Simulation summary

ωB97X-D3(BJ) gives the transition state for the abstraction channel leading to PtCl(CO)2 + SiCl4 in the gas-phase reaction of PtCl2(CO)2 with SiCl3 (on the doublet surface) a Pt-Cl distance (breaking bond) of 2.50 Å, a Pt-Cl Mayer bond order (breaking bond) of 0.49, a Si-Cl distance (forming bond) of 2.46 Å and a Si-Cl Mayer bond order (forming bond) of 0.53.
ωB97X-D3(BJ) predicts that the homogeneous gas reaction in which PtCl2(CO)2 and SiH(CH3)3 swap ligands to yield PtHCl(CO)2 and SiCl(CH3)3 has a Pt-Cl distance (reacting bond in the first reactant) of 2.28 Å, a Pt-Cl Mayer bond order (reacting bond in the first reactant) of 0.81, a Hirshfeld charge on the Pt in the first reactant of 0.33 e, a Si-H distance (reacting bond in the second reactant) of 1.49 Å, a Si-H Mayer bond order (reacting bond in the second reactant) of 0.94 and a Hirshfeld charge on the Si in the second reactant of 0.36 e.
ωB97X-D3(BJ) predicts that the gas-phase ligand exchange Pt(CH2CHCH2)2 + SiH2Cl2 → Pt(CH2CHCH2)Cl + SiH2ClCH2CHCH2 has a Pt-Cl distance (new bond in the first product) of 2.24 Å, a Pt-Cl Mayer bond order (new bond in the first product) of 0.94, a Hirshfeld charge on the Pt in the first product of 0.25 e, a Si-C distance (new bond in the second product) of 1.87 Å, a Si-C Mayer bond order (new bond in the second product) of 1.05 and a Hirshfeld charge on the Si in the second product of 0.34 e.
ωB97X-D3(BJ) gives the gas-phase protolysis Pt(MeCp)(CH3)3 + HCl → Pt(MeCp)(CH3)2Cl + CH4 a Pt-Cl distance (new bond in the first product) of 2.32 Å, a Pt-Cl Mayer bond order (new bond in the first product) of 0.79, a Hirshfeld charge on the Pt in the first product of 0.49 e, a H-C distance (new bond in the second product) of 1.10 Å and a H-C Mayer bond order (new bond in the second product) of 1.00.